Formula  Symmetry  System  Theory  Ionization energy [eV]
ZnAl$_{2}$Se$_{4}$  I$\bar{4}$2m  (101) slab, 14.6 Å slab  LDA  6.18